DFT results

formula  space group  functional  formation energy from the elements [eV/atom]
W2BiYN6  No. 146  hybrid DFT (HSE06)  -0.4
ZnSrO2  No. 62  hybrid DFT (HSE06)  -2.2
HgBaTe  No. 129  r²SCAN+rVV10  -1.3
ZnMgPBr  No. 33  hybrid DFT (HSE06)  -0.8